ScRu2Ge2 (Pbcm)
functional: r²SCAN
total magnetic moment per atom: 0.00 μ_B/atom

NiFe₂GaTe₂ (P6₃/mmc)
functional: r²SCAN
total magnetic moment per atom: 0.00 μ_B/atom